DFT results

Q: What does r²SCAN give for gold (Fm3̄m, no. 225) (in shear on (111) along [11-2], other stresses relaxed)?
A: The ε⊥ (normal to the slip plane) at shear strain γ = 1.4% is 0.0 %, the ε⊥ (normal to the slip plane) at shear strain γ = 3.5% is 0.0 %, the ε⊥ (normal to the slip plane) at shear strain γ = 7% is 0.5 %, the ε⊥ (normal to the slip plane) at shear strain γ = 8.8% is 0.8 %, the ε⊥ (normal to the slip plane) at shear strain γ = 10.5% is 1.1 % and the ε⊥ (normal to the slip plane) at shear strain γ = 14% is 1.8 %.

Q: What does HSE06 band edges on the r²SCAN+rVV10 line-up give for a shorted capacitor of wurtzite Al0.67Sc0.33N (0001) between Pt(111) electrodes (8 cation planes thick, ordered alloy with zigzag chains of the rarer cation, fcc Pt strained to fit the film, abrupt single-domain model, with 2/3 N added for each outermost cation at its top interface, polarized away from the top interface) (remark: this method missed its lab check; an electrode reconstructed)?
A: The n-type SBH (polarization away from the interface) is 2.67 eV, the Φn (P pointing toward the interface) is 2.47 eV, the p-type SBH (polarization away from the interface) is 1.51 eV and the depth of the valence-band maximum below the electrode Fermi level (P toward the interface) is 1.71 eV.

Q: What does r²SCAN give for a Ga atom (bonded to 4 O and 1 H; to 4 O without the defect; 2.10 Å from the defect) at an O vacancy holding one H (charge -1; as H on metal; the missing O was bonded to 2 In and 1 Ga; nearest metals Ga at 2.1 Å, Ga at 2.3 Å, In at 2.6 Å, In at 2.8 Å and In at 3.5 Å) in amorphous InGaZnO₄ (remark: not checked against measurements; a learned potential made the glass; it may ionize in a larger cell; metals trap two of the electrons, and in HSE06 such forms are almost never as stable as charge +1; without the cell's charged background, about 0.2 eV higher per unit of positive charge; with the core hole its sign may differ)?
A: The initial-state Ga 1s core-level binding energy shift relative to the Ga average in the defect-free film is 0.17 eV and the defect-induced initial-state shift in the Ga 1s binding energy of the same atom is 0.34 eV.

Q: What does r²SCAN+rVV10//rev-vdW-DF2 give for the reaction Ru(C2H5)Cp(CO)2* → Ru(C2H4)Cp(CO)2* + H* on Ru(0001) precovered with 10.1 O per nm² (1.59 nm² cell) (remark: the same calculation in rev-vdW-DF2 missed its lab check on clean surfaces' barriers; any barrier to entering the layer is left out)?
A: The transition-state energy relative to the gas-phase reactant is -0.59 eV.

Q: What does HSE06 (partly with r²SCAN force constants) + T-matrix and Boltzmann transport give for a Co_Si center in 4H-carborundum (P6₃mc, no. 186) (4H polytype, hexagonal (h) Si site, charge -2, 3 unpaired electrons, no free-carrier scattering, 1e20 defects/cm³) (remark: the same calculation in r2SCAN missed its lab check on dopants that give free carriers; the defect's scattering is probably a little low; leaves out scattering by the defect's spin or reorientation; from a small supercell, whose images affect the defect strongly)?
A: The mean inverse phonon lifetime at 2 THz from defect-induced force-constant changes alone is 0.069 ns⁻¹, the mean inverse phonon lifetime at 3 THz from defect-induced force-constant changes alone is 0.36 ns⁻¹, the mean inverse phonon lifetime at 4 THz from defect-induced force-constant changes alone is 1.2 ns⁻¹, the mean inverse phonon lifetime at 6 THz from defect-induced force-constant changes alone is 11 ns⁻¹, the mean inverse phonon lifetime at 8 THz from defect-induced force-constant changes alone is 100 ns⁻¹ and the mean inverse phonon lifetime at 12 THz from defect-induced force-constant changes alone is 74 ns⁻¹.

Task: estimate the r²SCAN+rVV10//rev-vdW-DF2 result for CN(ads) on Cu(111) (0.9 nm² cell) (remark: a forced packing, past saturation).
Answer: average formation energy per adsorbate at a coverage of 14.4 nm⁻², relative to gas-phase CH₄, NH₃ and H₂ 4.30 eV

Q: What does BEEF-vdW + harmonic transition-state theory on rescaled rev-vdW-DF2 geometries and vibrations give for outward diffusion of H at the Si-terminated tetragonal MoSi2(112) surface (1.2 H atoms/nm², from its most stable site up to 2.15 Å deep to that on the surface, no tunneling) (remark: not checked against measurements)?
A: The base-10 logarithm of the rate constant in s⁻¹ at 200 °C is 8.0, the base-10 logarithm of the rate constant in s⁻¹ at 300 °C is 8.9 and the base-10 logarithm of the rate constant in s⁻¹ at 400 °C is 9.6.

Q: What does ωB97X-D3(BJ) give for gaseous PhEt (name: ethylbenzene)?
A: The shortest C–H bond length is 1.095 angstrom, the longest C–H bond length is 1.102 angstrom, the shortest C–C bond length is 1.396 angstrom and the longest bond distance R(C–C) is 1.533 angstrom.